monoclinic HfO₂ (space group #14), (N_O + N_O) complex, O sites with 3 Hf ligands, mean bond length 2.08 Å, and 3 Hf ligands, mean bond length 2.08 Å, net spin moment 1 μB when the charge is +3 and 2 μB when it is +2, metastable geometry at charge +2 by DD-r2SCAN (remark: it has rearranged away from the named sites; such barriers missed their lab check, and real ones can be far lower) => classical thermal barrier for electron capture from the 1D configuration-coordinate model, starting charge state +3 1.94 eV, nonradiative electron capture barrier in the Marcus approximation, charge state +3 before capture 0.93 eV
4H-SiC (space group P63mc), Cl on C's site next to interstitial H, on the hexagonal site of C, net spin 1 μB at charge +1 and 0 μB at charge 0, in a metastable form at charge +1 by r2SCAN meta-GGA (remark: depends on the cell's size; from an extrapolated curve; such barriers missed their lab check, and real ones can be far lower) => classical hole-capture energy barrier from the crossing of the configuration-coordinate curves, initial charge 0 1.40 eV
wurtzite GaN (space group P63mc), Ca on Ga's site next to Cd on Ga's site, net spin 1 μB at charge +1 and 0 μB at charge 0 by r2SCAN meta-GGA (remark: the spin is unsure; may be a broken-symmetry spin state; one charge would lose its carrier to a band; depends on the cell's size; such barriers missed their lab check, and real ones can be far lower) => classical hole-capture energy barrier from the crossing of the configuration-coordinate curves, initial charge 0 0.15 eV, Marcus activation energy for hole capture by the defect in charge state 0 0.15 eV
β-Ga₂O₃ (space group #12), Au_Ga defect, Ga site with 6 O ligands, mean bond length 2.00 Å, net spin moment 0 μB when the charge is 0 and 1 μB when it is -1 by HSE06 hybrid DFT (remark: such barriers missed their lab check, and real ones can be far lower) => classical thermal barrier for electron capture from the 1D configuration-coordinate model, starting charge state 0 0.03 eV, nonradiative electron capture barrier in the Marcus approximation, charge state 0 before capture 0.03 eV